With PBE, we obtain for a neutral tellurium vacancy (V_{Te}) in orthorhombic CoTe2 (space group Pnnm, orthorhombic) (24-atom cell) an average DOS within approximately ±0.4 eV of the Fermi level of 0.647 states/eV per atom.
In experiments on SiO2 (amorphous), the mean surface energy is 0.27 J/m² (surface enthalpy). With MACE-MPA-0 (machine-learned potential), we obtain for beta-cristobalite SiO2(110) surface (space group I-42d, tetragonal) (8.8 Å film) a surface energy σ of 1.89 J m-2.
Calculations on NaGdO2 (space group I41/amd) with PBE yield a maximum atom-resolved spin moment of 6.768 μ_B.
With PBE0@PBE, we obtain for a neutral sulfur-on-selenium antisite (S_{Se}) in tetragonal Cd2SSe (space group P-4m2, tetragonal) (32-atom cell) a theoretical largest energy gap near the Fermi level of 2.303 eV and a theoretical occupied-unoccupied gap of 2.303 eV.
Calculations on orthorhombic CaGe (space group Cmcm, orthorhombic) with LDA yield a formation energy per atom of -0.76 eV/atom.
With PBE, we obtain for In3AlP4 (space group Cm) a V/N of 24.9 Å³ per atom.
Calculations on orthorhombic FeTeSe(100) surface (space group Pmn2_1, orthorhombic) (3.8 Å film) with PBEsol (remark: doubtful: it includes the strain energy of another functional's geometry) yield a surface energy σ of 0.93 J m-2.
With HSE06, we obtain for cubic SrB6(311) surface (space group Pm-3m, cubic) (5.0 Å film) an ionization energy of 3.64 eV.